Calculated properties

the reaction Ta(NH2)* → Ta* + NH2* on N-terminated ε-TaN(10-11) by harmonic transition-state theory on r²SCAN+rVV10//rev-vdW-DF2 (remark: the same calculation in rev-vdW-DF2 missed its lab check on barriers) -> log10(k1/s⁻¹), forward step, T = 200 °C 1.7, log10(k1/s⁻¹), forward step, T = 300 °C 3.7, log10(k1/s⁻¹), forward step, T = 400 °C 5.1, log10(k_rev/s⁻¹) at 300 °C, per site at unit coverages 5.9
decomposition of SiClF3* into SiClF2* and F* over Si/Ti-terminated TiSi2(131) in the C54 phase (lattice constants ordered a < b < c) by harmonic transition-state theory on optB88-vdW//rev-vdW-DF2 (remark: the same calculation in rev-vdW-DF2 missed its lab check on barriers; DFT didn't follow the whole path) -> log10(k1/s⁻¹), forward step, T = 200 °C 9.8, log10(k1/s⁻¹), forward step, T = 300 °C 10.2, log10(k1/s⁻¹), forward step, T = 400 °C 10.5, log10(k_rev/s⁻¹) at 300 °C, per site at unit coverages -5.2, reactive sticking coefficient at 300 °C (log10) -0.4